First-principles data

SiO2(101) surface in the α-cristobalite phase with a silanol number of 4.9 OH/nm² (single silanols), etch step (*CH2)(*O)2SiF + H(g) → (*CH2)(*O)SiHF + *O• (H• breaking the Si-O back bond, from the Si side; CH2 in place of one of the site's O neighbours), periodic slab with a lateral area of 1.63 nm² by rev-vdW-DF2//r2SCAN+rVV10 (remark: not checked against measurements) -> initial-state adsorption energy E_ad (negative for binding) -0.08 eV, E_rxn (product minus isolated reactants) 1.83 eV, E(product) − E(separated reactants) at the best site found 1.77 eV